Calculated properties

Calculations on defect chalcopyrite HgGa₂S₄ with r2SCAN meta-GGA yield an optical dielectric constant of 6.06, a minimum optical phonon frequency at q = 0 of 54 cm^-1, a maximum zone-center phonon frequency with LO-TO splitting of 387 cm^-1 and a mean wavenumber of the polar vibrational modes of 90 cm^-1.

Calculations on orthorhombic BaZn₂O₃ (Cmc2₁, orthorhombic) with r2SCANh yield an optical dielectric constant of 3.75, a minimum optical phonon frequency at q = 0 of 65 cm^-1 and a maximum zone-center phonon frequency with LO-TO splitting of 596 cm^-1.